First-principles data

We ran revTPSS on AlTa2C MAX phase (space group P63/mmc) and found that its volume is 14.1 Å³/atom. We ran r2SCAN0 on rock-salt PbSe (remark: negative for an imaginary frequency, though too near zero to be told from a real one) and found that its TO phonon at Γ is -10.6 cm⁻¹. When it is measured, the zone-centre TO phonon is 44 cm⁻¹ (NaCl type, 77 K).